First-principles data

According to PET-OMAD-S+D3(BJ) (machine-learned potential), LiGaC$_{4}$N$_{4}$ (P$\bar{4}$3m, cubic) has a lowest optical-branch frequency at the BZ center (negative for an imaginary mode) of 70.00 1/cm.

At the HISS level, Pt2CoAl4 (P4/mmm) shows a lowest optical-branch frequency at the BZ center (negative for an imaginary mode) of 110.9 1/cm.

According to PET-MAD-S 1.6+D3(BJ) (machine-learned potential), KNaBeGeF$_{6}$ (R3, rhombohedral) has a lowest optical-branch frequency at the BZ center (negative for an imaginary mode) of 57.08 1/cm.

According to PET-OMat-S (machine-learned potential), Pd$_{2}$CuAuZn (Cmcm, orthorhombic) has a lowest optical-branch frequency at the BZ center (negative for an imaginary mode) of 60.55 1/cm.

At the MACE-MPA-0 (machine-learned potential) level, TiW$_{2}$TaCo$_{8}$ (P3m1, trigonal) shows a lowest optical-branch frequency at the BZ center (negative for an imaginary mode) of 65.34 1/cm.

According to GGA-PBEsol, In$_{6}$CN$_{2}$ (C2/m, monoclinic) has a lowest optical-branch frequency at the BZ center (negative for an imaginary mode) of 76.53 1/cm.

According to MACE-MPA-0 (machine-learned potential), Li$_{2}$MoF$_{6}$ (P312, trigonal) has a lowest optical-branch frequency at the BZ center (negative for an imaginary mode) of 114.5 1/cm.

At the PET-OMat-S (machine-learned potential) level, Nb$_{3}$Ge$_{2}$ (P4/mbm, tetragonal) shows a lowest optical-branch frequency at the BZ center (negative for an imaginary mode) of 74.90 1/cm.

According to SevenNet-l3i5 (machine-learned potential), ScFe$_{2}$AlO$_{6}$ (P4/mmm, tetragonal) has a lowest optical-branch frequency at the BZ center (negative for an imaginary mode) of -334.2 1/cm.

At the DFT-LDA level, ScAgAlSn (Pmmm, orthorhombic) shows a lowest optical-branch frequency at the BZ center (negative for an imaginary mode) of 72.20 1/cm.

At the PET-OMat-S (machine-learned potential) level, CuFeBi (P4/nmm, tetragonal) shows a lowest optical-branch frequency at the BZ center (negative for an imaginary mode) of 61.81 1/cm.

According to MACE-MPA-0 (machine-learned potential), ScZn$_{2}$SbO$_{6}$ (R3, rhombohedral) has a lowest optical-branch frequency at the BZ center (negative for an imaginary mode) of 84.05 1/cm.

At the PET-OMAD-S (machine-learned potential) level, LiVOsSn (F$\bar{4}$3m, cubic) shows a lowest optical-branch frequency at the BZ center (negative for an imaginary mode) of 172.4 1/cm.

According to MACE-MPA-0 (machine-learned potential), La$_{3}$Se$_{2}$S (Immm, orthorhombic) has a lowest optical-branch frequency at the BZ center (negative for an imaginary mode) of 63.83 1/cm.

At the r²SCAN level, MnRu$_{2}$In$_{3}$ (P4/mmm, tetragonal) shows a lowest optical-branch frequency at the BZ center (negative for an imaginary mode) of 81.32 1/cm.

According to PET-OMAD-S (machine-learned potential), NaBaP (F$\bar{4}$3m, cubic) has a lowest optical-branch frequency at the BZ center (negative for an imaginary mode) of 137.1 1/cm.